Task: estimate the HSE06 result for MgSc2InN (P4/mmm).
Answer: density of states N(E) averaged over approximately E_F ± 0.4 eV 0.129 states/eV per atom

Q: What does vdW-DF2 give for SrPdZnGa2 (I-4m2)?
A: The density of states N(E) averaged over approximately E_F ± 0.4 eV is 0.490 states/eV per atom.

Q: What does PBEsol give for a lead-on-molybdenum substitution (next to 2 V and 6 W) in VW5Mo6 (Immm) (1 in 12) (remark: doubtful: it relaxed to a cell whose proportions differ from the given one's by over 8%)?
A: The density of states N(E) averaged over approximately E_F ± 0.4 eV is 0.571 states/eV per atom.

Task: estimate the PBEsol result for an antimony-on-phosphorus substitution (8-fold site) in La2ScRh4P3 (P-4m2) (1 in 12).
Answer: density of states N(E) averaged over approximately E_F ± 0.4 eV 0.605 states/eV per atom

Q: What does PBEsol give for a gallium-on-nickel substitution in Co2PdNi (P-6m2) (25% Ga)?
A: The density of states N(E) averaged over approximately E_F ± 0.4 eV is 1.067 states/eV per atom, the spin polarization near the Fermi level is -60.81 %, the total spin magnetic moment of the cell is 16.77 μB and the maximum site-projected spin moment is 1.842 μB.

Q: What does r2SCAN give for neutral gold on the sulfur site in Mn2AuS4 (Fd-3m) (28-atom cell)?
A: The density of states N(E) averaged over approximately E_F ± 0.4 eV is 0.342 states/eV per atom, the spin polarization near the Fermi level is 94.64 %, the total spin magnetic moment of the cell is 29 μB and the maximum site-projected spin moment is 3.801 μB.

Task: estimate the HISS result for K substituting for Ti in C54 TiSi2 (Fddd) (25% K).
Answer: density of states N(E) averaged over approximately E_F ± 0.4 eV 0.314 states/eV per atom

Q: What does optPBE-vdW give for a strontium-on-tantalum substitution (site 3 of 3) in 4Ha-tantalum diselenide (1 in 16)?
A: The density of states N(E) averaged over approximately E_F ± 0.4 eV is 0.634 states/eV per atom.

Task: estimate the PBEsol result for a neutral Pt-on-Ni antisite (site 2 of 2) in PtNi6Ge (P-6m2) (24-atom cell).
Answer: density of states N(E) averaged over approximately E_F ± 0.4 eV 1.403 states/eV per atom, spin polarization near the Fermi level -19.87 % and maximum site-projected spin moment 0.302 μB

Q: What does mBEEF give for AmO2 (americium dioxide) (Fm-3m) (remark: doubtful)?
A: The density of states N(E) averaged over approximately E_F ± 0.4 eV is 0.826 states/eV per atom and the spin polarization near the Fermi level is 100 %.

Task: estimate the PBEsol result for a neutral Se vacancy (site 1 of 2) in Y4ZnSe3 (I4/mmm) (32-atom cell).
Answer: density of states N(E) averaged over approximately E_F ± 0.4 eV 0.541 states/eV per atom

Q: What does MS-B86bl give for a neutral hafnium vacancy in HfFe4Pt (F-43m) (24-atom cell)?
A: The density of states N(E) averaged over approximately E_F ± 0.4 eV is 0.787 states/eV per atom, the spin polarization near the Fermi level is -36.50 % and the maximum site-projected spin moment is 2.562 μB.

Task: estimate the PBEsol result for NbWMn4 (F-43m).
Answer: density of states N(E) averaged over approximately E_F ± 0.4 eV 1.399 states/eV per atom, spin polarization near the Fermi level 0.15 % and maximum site-projected spin moment 0.090 μB

Q: What does TM give for a bismuth-on-magnesium substitution in Ca3MgN (Pm-3m) (1 in 8)?
A: The density of states N(E) averaged over approximately E_F ± 0.4 eV is 0.671 states/eV per atom.

Task: estimate the LDA result for Hf2Ta2GaSi (C2).
Answer: density of states N(E) averaged over approximately E_F ± 0.4 eV 0.481 states/eV per atom

Q: What does r2SCAN+SOC give for SrRh3Zn2 (P6/mmm)?
A: The density of states N(E) averaged over approximately E_F ± 0.4 eV is 0.940 states/eV per atom.

Task: estimate the optB88-vdW result for neutral silicon on the cobalt site (next to 3 Ge, 8 Ni and 2 Si) in Co2Ni6SiGe3 (Pm) (24-atom cell).
Answer: density of states N(E) averaged over approximately E_F ± 0.4 eV 0.476 states/eV per atom

Task: estimate the HSE12s result for a neutral calcium vacancy in CaLaPdCu (F-43m) (32-atom cell).
Answer: density of states N(E) averaged over approximately E_F ± 0.4 eV 0.580 states/eV per atom

Task: estimate the PBEsol result for Ca3Pd2Ag7 (R-3m).
Answer: density of states N(E) averaged over approximately E_F ± 0.4 eV 0.415 states/eV per atom, G_VRH 30.81 GPa, Young's modulus E in the Hill approximation 82.29 GPa, C11 128.2 GPa, C12 62.95 GPa and C13 57.80 GPa

Task: estimate the r2SCAN result for a vanadium-on-titanium substitution (3-fold site) in Ti2CoAl (Cm) (1 in 18).
Answer: density of states N(E) averaged over approximately E_F ± 0.4 eV 0.854 states/eV per atom and spin polarization near the Fermi level -10.14 %

Q: What does HSE06 give for Hf substituting for Zr in ZrInSeS (R3m) (1 in 7) (remark: doubtful: the cells may differ in a second way, such as a distortion that only some of them made, so their differences needn't come from the stated change)?
A: The density of states N(E) averaged over approximately E_F ± 0.4 eV is 0.354 states/eV per atom.

Q: What does TM give for Al substituting for Sn (6-fold site) in CuCo2Sn2 (Pmma) (25% Al)?
A: The density of states N(E) averaged over approximately E_F ± 0.4 eV is 0.681 states/eV per atom, the spin polarization near the Fermi level is -10.61 %, the total spin magnetic moment of the cell is 1.521 μB and the maximum site-projected spin moment is 0.558 μB.

Q: What does r2SCAN+rVV10 give for a gallium-on-boron substitution in Sc2Rh4Cu2B (I4/mmm) (1 in 4)?
A: The density of states N(E) averaged over approximately E_F ± 0.4 eV is 0.352 states/eV per atom.

Task: estimate the r2SCAN result for Ba8ZnGa2 (P-1).
Answer: density of states N(E) averaged over approximately E_F ± 0.4 eV 0.956 states/eV per atom